Simulation summary

Compound, Case, Theory, Remark, Bader effective charge of magnesium in the ground state [e], "Mg Bader charge (core-hole state, incl. hole charge) [e]"
clean MgO(100) surface, "surface Mg atom (bonded to 5 O, and to Cl of the adsorbate; 0.3 Å above the adsorbate-free surface's top heavy atom) beside reacted SiMe3Cl (split into C3H9Si (on O) and Cl (on Mg)), surface concentration Γ = 0.71 nm⁻²", r2SCAN on r2SCAN+rVV10 geometries, other products may be lower, 1.68, 2.25